Calculated properties

formula  system  method  remark  Ea (from the adsorbed state) [eV]  barrier height relative to the separated reactants [eV]  reverse barrier from an intermediate [eV]
Cl/NH-terminated β-Si3N4(0001) (6.0 Cl/nm², 6.0 NH/nm²)  etch step (*N)2(*NH)SiCl + HF(g) + H2O(g) → (*N)2SiClF + *NH2 + H2O(g) (HF breaking the Si-N back bond (to *NH), with H2O as the proton's relay), 1.50 nm² cell  HSE06-D3(BJ)//r2SCAN+rVV10 with a CCSD(T) cluster correction  r2SCAN+rVV10 missed its lab check on barriers; a lower path may exist; the path runs on past a lower adduct  2.46  1.86  1.40